DFT results

| Formula | Space group | Case | Functional | Remark | Result |
|---|---|---|---|---|---|
| monoclinic Ca2TiNbO6 | P21/c, no. 14 | - | r²SCAN | - | mean atomic volume 11.7 Å^3/atom |
| monoclinic ZrTiTe4(0 0 1) slab | P2/m, no. 10 | - | r²SCAN+rVV10 | - | surface formation energy 0.19 J/m^2 |
| tetragonal TaOF3 (tantalum oxytrifluoride) | I4/m, no. 87 | - | BSE on r²SCAN | - | O K-edge linear dichroism 3.91 Mb; redshift of the first oxygen K-edge peak from the conduction band onset by the Bethe-Salpeter equation 1.5 eV |
| cubic Dy2V2O7 | Fd-3m, no. 227 | - | r²SCAN+U | 4f levels left out | calculated direct band gap 0.69 eV |
| WMn3B4 | Pm | - | PBEsol | - | phonon-limited electrical resistivity at 300 K in the lowest-resistivity direction 24.01 micro-ohm cm; average phonon-limited current spin polarization -39 %; magnitude of the mean phonon-limited current spin polarization 39 %; highest spin polarisation of the phonon-limited conductivity along any direction 52 % |
| monoclinic Mo4Te5Se3 | Pm, no. 6 | - | r²SCAN+rVV10 | - | shear modulus G 23 GPa; tensile modulus 59 GPa |
| BaCaN4 | C2/m | - | r²SCAN | - | D_calc 4.13 g cm⁻³; energy relative to the most stable decomposition products 33 meV per atom; cohesive energy Ec 4.51 eV atom⁻¹; DOS at EF 0.06 per eV per atom |
| monoclinic Y2ThRu6 | C2/c, no. 15 | - | r²SCAN, from the Fermi surface | - | average plasma frequency 3.21 eV |
| Lu4As3Se | Cmmm | - | PBEsol | - | D_calc 9.49 g cm⁻³; energy relative to the most stable decomposition products -1 meV per atom; DOS at EF 0.19 per eV per atom |
| LuHfC2 | R-3m | - | r²SCAN | - | shear modulus G 131 GPa; tensile modulus 318 GPa |
| Rb2ErCl5 | Pnma | - | r²SCAN+rVV10 | - | D_calc 3.55 g cm⁻³; energy relative to the most stable decomposition products 8 meV per atom |
| monoclinic BiVO3 | P21/c, no. 14 | - | r²SCAN+U | - | lowest optical phonon frequency ω_opt(Γ) 30 cm⁻¹ |
| tetragonal YSc2Rh4Al | P4/mmm, no. 123 | - | r²SCAN | - | incompressibility 151 GPa |
| cubic In3SnO6 | Ia-3, no. 206 | - | r²SCAN | - | enthalpy of formation -1.73 eV atom⁻¹ |
| tetragonal ScTe (scandium monotelluride) | P4/nmm, no. 129 | - | PBEsol with the coupling to phonons | - | Sommerfeld coefficient 4.20 mJ/(mol K²) |
| tetragonal ScMgAu2 | P4/mmm, no. 123 | - | r²SCAN | - | enthalpy of formation -0.75 eV atom⁻¹ |
| Rb3O | P-3m1 | - | optB86b-vdW | - | mean atomic volume 43.4 Å^3/atom |
| rhombohedral ZnIn3As3Te | R3m, no. 160 | - | r²SCAN+rVV10 | - | magnetic moment 0.00 Bohr magnetons per atom |
| monoclinic Li3BC2 | C2/m, no. 12 | - | vdW-DF-cx | - | mean atomic volume 9.6 Å^3/atom |
| orthorhombic Cr2AlB2 | Cmmm, no. 65 | - | r²SCAN | - | enthalpy of formation -0.39 eV atom⁻¹ |
| rhombohedral LuAgZn2Te4 | R3m, no. 160 | - | HSE06 with spin-orbit coupling where it matters, over all directions | - | average electron effective mass 0.51 m_0 |
| hexagonal Li3Zn2Sn4 | P63/mmc, no. 194 | - | r²SCAN, quasi-harmonic to first order | - | direction-averaged linear expansion coefficient αL(300 K) computed with the r2SCAN functional 18.6 ppm/K; mode-averaged Grüneisen parameter at 300 K calculated with the r²SCAN functional 1.37; thermal pressure coefficient αK_T at 300 K calculated with r²SCAN 2.48 MPa/K |
| low-temperature 2H-barium manganite | - | temperature: 300 | r²SCAN | without scattering by spins | LTC in the direction of easiest heat flow at 300 K from the phonon Boltzmann equation at the r2SCAN level 28.90 W/(m·K); direction-averaged phonon thermal conductivity of the isotopically pure crystal at 300 K from the Boltzmann transport equation with r2SCAN 11.50 W/(m·K); aa component of the lattice thermal conductivity tensor at 300 K (BTE with r2SCAN force constants) 1.94 W/(m·K); BTE-calculated b-direction phonon thermal conductivity κph at 300 K in r2SCAN 1.94 W/(m·K); c-axis lattice thermal conductivity at 300 K from the Boltzmann transport equation with r2SCAN 28.90 W/(m·K) |
| monoclinic GaS (gallium(II) sulfide) | C2/m, no. 12 | (2 0 -1) surface | r²SCAN+rVV10 | - | surface formation energy 0.13 J/m^2 |
| cubic BeB7P8 | F-43m, no. 216 | spin-orbit: if heavy | phonons alone in r²SCAN, at 300 K | - | r2SCAN electron-phonon resistivity at 300 K, SOC-corrected where applicable 29.14 micro-ohm cm; r2SCAN electron mean free path at 300 K, including any spin-orbit correction 9.5 nm |
| orthorhombic RuRhIrZnGa2Ge2(0 1 3) slab | Pnn2, no. 34 | - | r²SCAN | - | surface formation energy 1.52 J/m^2 |
| KNaAu4 | F-43m | - | BEEF-vdW | - | magnetic moment 0.00 Bohr magnetons per atom |
| monoclinic Cs4GaAlBi4 | P21/m, no. 11 | temperature: 300 | r²SCAN | - | c-axis lattice thermal conductivity at 300 K from the Boltzmann transport equation with r2SCAN 0.40 W/(m·K) |
| tetragonal NaF2 | I4/mmm, no. 139 | - | r²SCAN | the magnetic order is undecided | magnetic moment 0.33 Bohr magnetons per atom |
| rhombohedral LuHf3NiRh3Bi4 | R3m, no. 160 | - | r²SCAN+rVV10 | - | mean atomic volume 21.4 Å^3/atom |
| NaAgIn2Se2S2 | R-3m | - | r²SCAN | - | incompressibility 57 GPa |
| HfZrN2 | P4/mmm | - | r²SCAN | - | incompressibility 273 GPa |